First-principles data

Q: What does r2SCAN give for orthorhombic intermetallic Tm2NbCo2 in Immm?
A: The first-stage gravimetric Al uptake capacity is 6.1 %.

Q: What does r2SCAN give for rhombohedral Sc4C2S in R-3m?
A: The first-stage gravimetric Al uptake capacity is 4.0 %.

Q: What does r2SCAN give for Sc3MgIn2 in C2/m?
A: The first-stage gravimetric Al uptake capacity is 13.9 %.